DFT results

We ran r2SCAN ΔSCF on C on O's site in monoclinic HfO2 (P21/c) (charge +4, on the O site with 3 Hf at 2.04 to 2.14 Å, atom: C with 2 O at 1.31 to 1.33 Å and 2 Hf at 2.38 to 2.62 Å, part of the defect) (remark: such values missed their lab check; less sure, as charge may have moved towards the hole) and found that its core-level C 1s binding-energy shift (relative to interstitial C at charge +4) is -2.96 eV and its final-state (screening) part of the C 1s shift (relative to interstitial C at charge +4) is -0.53 eV.
We ran PBEsol ΔSCF on r2SCAN+rVV10 geometries on a C atom (bonded to 3 C, and to Ir of the surface) of intact adsorbed (1,3-cyclohexadiene)(methylcyclopentadienyl)iridium on adsorbate-free Ir (111) facet (surface concentration Γ = 0.98 nm⁻²) (remark: its lab check passed, but had no case like this; partly dissociated, with a bond stretched by over 18%) and found that its core-level C 1s binding energy (from the Fermi level, calibrated to one measured line) is 284.67 eV.
We ran RPBE//r2SCAN+rVV10 on β-Si3N4(0001) with 6.0 × 10¹⁴ F/cm² and 6.0 × 10¹⁴ NH/cm², after taking up 4.0 × 10¹⁴ HF/cm² (periodic surface cell, 1.50 nm² in area) (remark: a rebuilt layer, which a real surface needn't reach) and found that its shift of the vacuum level from the unmodified surface (against the potential deep in the slab) is 0.19 eV.
When a Nb atom (bonded to 4 N) of gaseous (tert-butylimido)tris(diethylamido)niobium (Nb(NtBu)(NEt2)3) (in the isolated-molecule limit) is calculated with r2SCAN on r2SCAN+rVV10 geometries, the Bader charge of Nb (ground state) is 2.32 e and the Bader charge of Nb (with the core hole, counting its charge) is 2.09 e.
When the surface reaction Ru(PF3)(ads) → Ru(ads) + PF3(ads) on Ru(0001) (O precoverage 9.8 nm⁻²) (slab area 1.02 × 10⁻¹⁴ cm² per cell) is calculated with RPBE//rev-vdW-DF2 (remark: the barrier may be too high, as the path starts above the reactants' lowest state; the saddle has no imaginary mode on a rigid slab; the clean surface's value is doubtful), the energy of the transition state less that on the clean surface, both relative to the gas is 1.91 eV.
We ran r2SCAN-D4/SMD//B3LYP-D4 on the aqueous cleavage of the Ge-Si bond of Ge(SiH3)2(OH)-SiH3 (a cluster model of SiGe) by water (3 further explicit waters, in pure water, direct path with no adduct) (remark: this method missed its lab check) and found that its Gibbs energy of the reactant complex relative to the separated reactants (25 °C) is 8.9 kJ/mol, its Gibbs energy of the transition state relative to the separated reactants (Ge-O forms, Ge-Si breaks and H transfer, 25 °C) is 158.4 kJ/mol and its Gibbs energy of the product complex relative to the separated reactants (25 °C) is 7.0 kJ/mol.
When the cleavage of the Si–O bond by aqueous F⁻ in the SiF3-OSi(OH)F2 cluster model of SiO2 (with 3 extra explicit water molecules and 1 M etchant, via an associative route) is calculated with ωB97M-V/SMD//B3LYP-D4 (remark: this method missed its lab check; the vibrations don't confirm a saddle), the Gibbs energy of the fourth transition state relative to the separated reactants (Si-O breaks, 25 °C) is -20.3 kJ/mol.
We ran binary-encounter-Bethe (BEB) theory on Hartree-Fock orbitals with an ωB97M-V threshold on gaseous AsFBr2 (name: dibromofluoroarsine) (remark: not checked against measurements) and found that its total electron-impact ionization cross section at 12 eV is 0.304 Å², its total electron-impact ionization cross section at 15 eV is 1.93 Å², its total electron-impact ionization cross section at 20 eV is 4.67 Å², its total electron-impact ionization cross section at 30 eV is 8.28 Å², its total electron-impact ionization cross section at 50 eV is 11.0 Å² and its total electron-impact ionization cross section at 70 eV is 11.5 Å².
We ran rev-vdW-DF2 on adsorbed SiClF2 on the Si termination of C49-TiSi2(021) (indexed with a < c < b) and found that its shortest bond from adsorbate Si to surface Si is 2.33 Å, its longest F-Si bond length within the adsorbate is 1.61 Å and its Si-Cl bond length within the adsorbate is 2.05 Å.
When the initial uptake of bis(ethylbenzene)molybdenum after the inhibitor 3-hexyne (100 Pa; a full layer wherever it stays) on bare Mo(110) versus amorphous Si3N4 with 4.3 NH2 and 4.3 NH per nm² (precursor at 10 Pa) is calculated with transition-state theory on optB88-vdW//r2SCAN+rVV10 (no better than guessing on published processes) (remark: r2SCAN+rVV10 missed its lab check on sticking probabilities; first steps on ideal surfaces, not a film's selectivity; one patch of a glass that a learned potential made; the slab has a lower form; this approach missed its lab check on selectivity; uptake on Mo(110) is rough; uptake on Si3N4 is rough), the log10 of the uptake rate on Mo(110) over that on Si3N4 (150 °C) is -3.4, the log10 of the uptake rate on Mo(110) over that on Si3N4 (250 °C) is -2.6 and the log10 of the uptake rate on Mo(110) over that on Si3N4 (350 °C) is -2.0.
We ran CCSD(T)//ωB97X-D3(BJ) on dissociative electron attachment to gas-phase IrBr(CO)2 yielding Br⁻ and Ir(CO)2 (remark: not checked against measurements) and found that its thermochemical threshold energy at 0 K is 0.15 eV.
We ran B2GP-PLYP-D3(BJ)//ωB97X-D3(BJ) on the gas-phase ion-pair formation e⁻ + NiCp(OH) → NiCp⁺ + OH⁻ + e⁻ (remark: not checked against measurements) and found that its thermochemical threshold energy at 0 K is 9.14 eV.